Compound	Space group	Case	Theory	Remark	Result
a free-standing (-111) film of 6 cation layers cut from monoclinic (P21/c) HfO2	-	with 2 H2O taken up on each face per 44 Å² cell	PBEsol on r2SCAN+rVV10 geometries	the same calculation in r2SCAN+rVV10 missed its lab check	specific surface energy (mean of both faces, relative to the crystal and free H2O at 0 K) 0.17 J/m²; [E(slab + n H2O) − E(bare slab) − n E(H2O)]/n -1.370 eV
amorphous phase of Y2Si2O7	-	reaction Y-O + NH3 → Y-NH2 + H-O of one molecule with one Y-O bond, single Y–O bond (2.26 Å) chosen for low TS and product energies, attacked Y with 8 O neighbours, leaving O with 1 Si and 2 Y neighbours at angles of 98° and 141° to the bond	r2SCAN+rVV10	a learned potential made the glass	calculated electronic gap of the cell at k = 0 before the gas molecule enters 4.72 eV; calculated reactant-state energy gap of the cell at the Gamma point (molecule alongside) 4.77 eV
CuAu-I ordered InGaAs2	P-4m2	Te on As's site next to a vacancy of In, an ordered alloy, in its lowest form at each charge	DFT (r2SCAN)	not checked against measurements	lowest diagonal component of the elastic dipole tensor in its principal axes, for charge state -2 and a Fermi level at the valence band edge (positive if it swells the crystal) -8.9 eV; middle eigenvalue of the elastic dipole tensor, charge state -2, EF at the valence band maximum (positive for lattice expansion) -7.7 eV; highest principal component of the elastic dipole tensor, P_max (charge state -2, Fermi level at the valence band maximum, positive for expansion of the host) -1.5 eV
gaseous RhH(CH2CHCH2)(SiH3)(CO)2	-	-	ωB97X-D3(BJ)	-	net dipole moment 2.98 D
SiH(CH3)3 on the (0001) surface of ruthenium precovered with 9.8 oxygen atoms per nm²	-	slab area 1.02 × 10⁻¹⁴ cm² per cell	optB88-vdW//rev-vdW-DF2	the same calculation in rev-vdW-DF2 missed its lab check on clean surfaces	Ead (negative = bound) -1.46 eV
HZO (HfZrO4)	Pc	substitutional Si on the Hf site next to substitutional C on the O site, polar orthorhombic phase, Hf and Zr in alternate (001) planes, charge +1, spin 1/2, on the O site with 2 Hf and 1 Zr at a mean 2.11 Å, about C1 symmetry, nucleus: Zr with 7 O at 2.02 to 2.87 Å and 1 C at 2.45 Å, 2.45 Å from the atom with the most spin	hybrid DFT (HSE06)	the sign means little, as η is near 1	quadrupolar coupling constant of ⁹¹Zr 31.3 MHz; nuclear quadrupole coupling asymmetry η 0.92
an O vacancy near the interface of Al2O3 on Al0.25Ga0.75N(0001)	-	1.7 Å into the amorphous Al2O3 from interface 2, the N face, (000-1), of Al0.25Ga0.75N against Al2O3, total charge +1, reaction: H in the O vacancy → the vacancy + H on a nearby anion	HISS	one path at one site in one model; the products have a lower arrangement; not checked against measurements	reaction energy (negative = exothermic) 2.68 eV
In-Ga-Zn oxide (amorphous, 1:3:6 metal atomic ratio)	-	Zn atom (bonded to 4 O; 3.04 Å from the defect) at an O vacancy (charge +2; the missing O was bonded to 1 In and 3 Zn; nearest metals Zn at 2.2 Å, Zn at 2.2 Å, Zn at 2.3 Å, In at 2.4 Å and Zn at 3.0 Å)	HSE06 on r2SCAN geometries	such values missed their lab check; a learned potential made the glass; includes a lasting rearrangement of the glass; the sign means little, as η is near 1	⁶⁷Zn C_Q 20.4 MHz
CH3C adsorbed on Ni/Si-terminated NiSi(010) (axes b < a < c)	-	-	RPBE//rev-vdW-DF2	the same calculation in rev-vdW-DF2 missed its lab check	ΔEf [CH4(g)/H2(g) reference] 2.07 eV
adsorbed BHCl2 on Rh(100)	-	-	r2SCAN+rVV10//rev-vdW-DF2	the same calculation in rev-vdW-DF2 missed its lab check	Ead (negative = bound) -2.33 eV; formation energy w.r.t. HCl(g) + BH3(g) + H2(g) -4.10 eV
amorphous In-Ga oxide (In:Ga = 1:2)	-	In atom (bonded to 6 O; 2.95 Å from the defect) at interstitial H (charge +1; as a hydroxyl; nearest metals Ga at 2.4 Å, In at 2.6 Å, In at 2.7 Å, In at 2.9 Å and Ga at 3.1 Å)	DFT (r2SCAN)	not checked against measurements; a learned potential made the glass; without the cell's charged background, about 0.2 eV higher per unit of positive charge; with the core hole its sign may differ	In 1s binding energy shift in the initial-state approximation, relative to the In mean in the pristine film 0.18 eV; In 1s binding energy shift in the initial-state approximation, relative to the same atom without the defect 0.18 eV
In-Ga-Zn oxide (amorphous, 5:1:3 metal atomic ratio)	-	Zn atom (bonded to 4 O; 2.35 Å from the defect) at interstitial H (charge +1; as a hydroxyl; nearest metals Zn at 2.3 Å, Zn at 2.4 Å, Zn at 2.6 Å, In at 2.8 Å and Zn at 3.0 Å)	DFT (r2SCAN)	such values missed their lab check; a learned potential made the glass; the sign means little, as η is near 1	⁶⁷Zn C_Q -21.8 MHz; asymmetry parameter of the nuclear quadrupole interaction 0.90
niobium (Nb)	Im-3m	Y on Nb's site at the 1/2⟨111⟩ edge dislocation, 1/2⟨111⟩(110) slip system, dislocation line along ⟨112⟩, one defect every 8.0 Å along the dislocation	RPBE on PBEsol geometries	the same calculation in r2SCAN missed its lab check in other metals	binding energy to the dislocation (positive = attractive) 1.13 eV
reaction H2* → 2 H* on Al-terminated Al3Ta(110) precovered with 3.6 N(CH3)2 per nm²	-	slab area 1.4 × 10⁻¹⁴ cm² per cell	r2SCAN+rVV10//rev-vdW-DF2	the same calculation in rev-vdW-DF2 missed its lab check on clean surfaces' barriers; the saddle is mainly another motion than the bond's breaking	intrinsic activation energy of the surface step, from the adsorbed reactant 0.89 eV; Ea,rev (from separately adsorbed products) 1.61 eV; transition-state energy referenced to the vapour-phase reactant 0.82 eV
substrate-free ZrO2 film 6 cation layers thick, cut parallel to the (010) plane of the non-polar Pbcn crystal	-	orientation given for a 5.0 × 5.6 × 5.2 Å bulk cell, each surface carrying 2 adsorbed H2O per 26 Å²	r2SCAN on r2SCAN+rVV10 geometries	not checked against measurements; the Pbcn crystal isn't quite a minimum; it may have no barrier to the lower form; only metastable	total energy referenced to the bulk monoclinic (P21/c) crystal and isolated H2O molecules at T = 0 K 104.7 meV per cation
bare Mo(110)	-	Co atom (in C5H5Co; bonded to 5 C, and to 4 Mo of the surface) of the adsorbed product of the step CoCp2 → Co(C5H5)* + C5H5*, coverage 0.89 per nm²	r2SCAN ΔSCF on r2SCAN+rVV10 geometries	not checked against measurements; the product may have lower forms; less sure for a transition metal in a compound	core-level Co 2p3/2 binding-energy shift (relative to Co bonded to 7 C in gaseous CoCp(CO)2, after adding the adsorbate-free surface's work function) -3.28 eV; initial-state part of the Co 2p3/2 shift (relative to Co bonded to 7 C in gaseous CoCp(CO)2, after adding the adsorbate-free surface's work function) -0.01 eV; final-state (screening) part of the Co 2p3/2 shift (relative to Co bonded to 7 C in gaseous CoCp(CO)2, after adding the adsorbate-free surface's work function) -3.27 eV
amorphous In-Ga oxide (In:Ga = 1:1)	-	In atom (bonded to 6 O; 3.74 Å from the defect) at an O vacancy (charge 0; the missing O was bonded to 3 In and 1 Ga; nearest metals In at 1.6 Å, In at 2.0 Å, Ga at 2.4 Å, In at 2.4 Å and In at 3.7 Å)	HSE06 on r2SCAN geometries	such values missed their lab check, which had only other elements; a learned potential made the glass	¹¹⁵In quadrupolar coupling constant C_Q 341 MHz
In-Ga-Zn oxide (amorphous, 1:1:2 metal atomic ratio)	-	O atom (bonded to 2 Ga; 3.14 Å from the defect) at an O vacancy holding one H (charge +1; as H on metal; the missing O was bonded to 1 In and 2 Zn; nearest metals Zn at 1.9 Å, Zn at 1.9 Å, In at 2.8 Å, Ga at 3.2 Å and Ga at 3.4 Å)	LAK on r2SCAN geometries	such values missed their lab check; a learned potential made the glass; the sign means little, as η is near 1	electric quadrupole coupling constant C_Q of the O-17 nucleus 4.31 MHz
near-interface V_O–F defect in the m-HfO2(001)/a-SiO2 stack	-	2.0 Å into the a-SiO2 from interface 1	hybrid DFT (HSE06)	one site in one model; a nearby site is lower; a lower state of another sort isn't counted; not checked against measurements	binding energy (positive if bound) relative to interstitial F 4.7 Å into the amorphous SiO2 (Fermi level at the CBM of monoclinic HfO2) 2.00 eV
trivalent Ge center back-bonded to two Ge atoms and one O atom near the Ge(001)/GeO2 interface	-	0.9 Å into the Ge from interface 1, total charge 0, reaction: Ge-H + HCl → Ge-Cl + H2	hybrid DFT (HSE06)	one path at one site in one model; not checked against measurements	reaction energy ΔEr with non-interacting reactants and non-interacting products 0.34 eV
germanium (Ge)	-	Os on a lattice site, minimum-energy configuration at every charge state	DD-r2SCAN	one charge would lose its carrier to a band	charge-state transition level (0/-) referenced to the VBM 0.75 eV; pressure coefficient of the (0/-1) transition level relative to the valence band maximum 14 meV/GPa; d(EC − ET)/dp, 0/-1 level 35 meV/GPa
aqueous conversion of [Mn(C2H5NO2)(OH)(H2O)4]²⁺ (octahedral, quintet, ligand bound by 1 carboxyl O, protonated at amine N) to [Mn(C2H5NO2)(OH)(H2O)3]²⁺ (octahedral, quintet, ligand bound by 2 carboxyl O, protonated at amine N)	-	balanced by liquid water; ligand, in any protonation state: glycinate	LC-ωPBE-D3(BJ)/SMD//B3LYP-D4 with no outer waters	not checked against measurements	standard Gibbs energy change at 25 °C 14.7 kJ mol⁻¹
Cl at the Σ11 (113)[1-10] symmetric tilt grain boundary in bcc W	-	solute coverage of one atom per 1.00 nm²	DFT (r2SCAN)	this method missed its lab check	segregation energy at the most stable site, relative to a substitutional site in bulk W (negative = favorable segregation) -3.28 eV
a-InZnO (In:Zn = 1:2)	-	O atom (bonded to 2 In and 2 Zn at 2.04 to 2.21 Å), pristine, quenched model 4	r2SCAN with semicore states	such values missed their lab check; a learned potential made the glass	electric quadrupole coupling constant C_Q of the O-17 nucleus 1.84 MHz
gaseous In(OAc)3	-	name: tris(acetato)indium	G0W0@ωB97X-D3(BJ)//ωB97X-D3(BJ)	not checked against measurements	EB of occupied level 8 (numbered from the HOMO, degenerate levels grouped) 16.1 eV; EB of occupied level 9 (numbered from the HOMO, degenerate levels grouped) 16.3 eV; EB of occupied level 10 (numbered from the HOMO, degenerate levels grouped) 16.8 eV; EB of occupied level 11 (numbered from the HOMO, degenerate levels grouped) 18.5 eV; EB of occupied level 12 (numbered from the HOMO, degenerate levels grouped) 18.9 eV; EB of occupied level 13 (numbered from the HOMO, degenerate levels grouped) 24.3 eV
alpha-Al2O3	R-3c	interstitial Ni, charge +1, spin 1/2, about Ci symmetry, nucleus: O with 4 Al at 1.88 to 2.05 Å and 1 Ni at 2.01 Å, 2.01 Å from the atom with the most spin, mean of 4 alike	DD-PBE0 on HSE06 geometries	-	isotropic ¹⁷O hyperfine constant A_iso -29.0 MHz; electron–nuclear dipolar coupling constant T for ¹⁷O (A∥ = A_iso + 2T) -6.00 MHz; ¹⁷O quadrupole coupling constant 1.83 MHz; spin density integrated over the atom's Voronoi cell 0.026 electrons
wurtzite GaN alloyed with Mg and Ta at 16.7% and 8.33% of the cation sites, respectively	-	stress-free, one Ga36Mg8Ta4N48 SQS, most favourable unconstrained ferroelectric reversal path identified in a cell of 48 f.u.	HSE06 on r2SCAN+rVV10 geometries	-	calculated electronic band gap (at the transition state) 2.85 eV
Mo3Al	Pm-3n	free-standing 1.42 nm thick (100) film, thickness: 11 atomic layers, termination: Al/Mo on each face, T = 300 K, J ∥ more conductive in-plane <100> axis	RPBE on rescaled r2SCAN geometries	not checked against measurements	width-normalized ballistic conductance at ΔEF = -0.2 eV 9.01 G₀/nm; width-normalized ballistic conductance at ΔEF = -0.1 eV 10.1 G₀/nm; width-normalized ballistic conductance at ΔEF = +0.1 eV 10.5 G₀/nm; width-normalized ballistic conductance at ΔEF = +0.2 eV 11.2 G₀/nm
low-cristobalite SiO2 (101) facet terminated by single silanols at 4.9/nm²	-	C atom (bonded to 3 H and C; one of 9 alike) of intact adsorbed Ga(tBu)3, surface concentration Γ = 0.61 nm⁻²	PBEsol ΔSCF on r2SCAN+rVV10 geometries	its lab check passed, but had no case like this	C 1s binding energy (referenced to the vacuum level of the adsorbate-free surface, calibrated to one measured line) 289.40 eV
a Si vacancy near the interface of HfO2/SiO2 on Si(110)	-	4.4 Å into the Si from interface 1, the upper (110) face of Si against SiO2, at a site bonded to 4 Si	hybrid DFT (HSE06)	one site in one model; this method missed its lab check	isotropic Si-29 hyperfine coupling constant of the atom with the largest spin density, charge state +1 -289.6 MHz
CoSi(100) slab with one Pd atom substituted at the Co site 0.1 Å below its Co/Si-terminated surface	-	-	RPBE on rescaled rev-vdW-DF2 geometries	the same calculation in rev-vdW-DF2 missed its lab check on pure metals	energy of the impurity at this site relative to the same kind of site 4.3 Å deep (negative means more stable here) -1.32 eV
interstitial Sn atom in amorphous hydrogenated silicon carbonitride, a-SiCN:H, containing 21 at.% H	-	in charge state 0, mean value across supercells	DD-PBE0 on r2SCAN geometries	not checked against measurements; the glass is a bond-switching model; the guest binds to a flaw of the glass in some cells; a lower path may be missing; the glass settles at the lowest site, which raises the barrier	Em (10 Å, from lowest-energy site) 3.38 eV